Compound & System & Functional & Remark & Result \\
\hline
monoclinic HfO₂ & Zr–vacancy defect pair (Zr_Hf–V_O), oxygen site having 3 hafnium neighbours, mean distance 2.08 Å, excess of spin-up over spin-down worth 0 μB at charge +2 and 1 μB at charge +1 & DFT-r2SCAN & the host also self-traps holes; such values missed their lab check & emission linewidth at 0 K for hole capture by the +1 charge state 0.50 eV \\
Si-I & Cu in an interstitial position, N↑ − N↓ equivalent to 0 μB at q = +1 and 1 μB at q = 0 & DD-r²SCAN & such values missed their lab check & photoluminescence linewidth at 0 K for recombination of a conduction-band electron with the defect in charge state +1 0.04 eV; emission linewidth at 0 K for hole capture by the 0 charge state 0.04 eV \\